Simulation summary

With r2SCAN, we obtain for monoclinic Ag₂Au₄Cd₃ (space group C2/m) an average bond length from Cd to its 11 closest atoms of 2.945 Å.